Computed values

harmonic transition-state theory on optB88-vdW//rev-vdW-DF2 predicts that the reaction MoO2Cl2* → MoO2Cl* + Cl* on Si-terminated tetragonal MoSi2(112) precovered with 16.9 Si per nm² (1.24 nm² cell) (remark: the same calculation in rev-vdW-DF2 missed its lab check on clean surfaces' barriers; the surface itself rearranges; the layer rearranges into a lower form than its reference; the layer has a lower arrangement that the search missed; counts from the reactant's rearranged layer; may be too fast, as any rise to the separated fragments isn't counted) has a decadic logarithm of the forward rate coefficient in s⁻¹ at 200 °C of 9.0, a decadic logarithm of the forward rate coefficient in s⁻¹ at 300 °C of 9.6 and a decadic logarithm of the forward rate coefficient in s⁻¹ at 400 °C of 10.1.
dielectric-dependent range-separated hybrid r²SCAN gives Ge on Mo's site in free-standing monolayer 2H-MoSe2 a q_max (stable charge states) of 1 e and a lower limit of the stable charge-state range of -2 e.